Simulation summary

Crystal, Symmetry, System, Theory, Remark, Substitutional energy [eV]
ScPO4, I-4, "Zn substituting for Sc, 1 in 4", GGA-PBE, -, 7.52
c-diindium trioxide, -, "Sn(In) (site 2 of 2), site fraction 1/16", GGA-PBEsol, doubtful, -0.08
Ga5AlN6, Cm, "In substituting for Ga (site 2 of 5), 1 in 20", r²SCAN, -, 1.62
PtHfS2Te2, Pm, "Se(S) (next to 1 Hf and 2 Pt), site fraction 1/8", rev-vdW-DF2, -, 0.22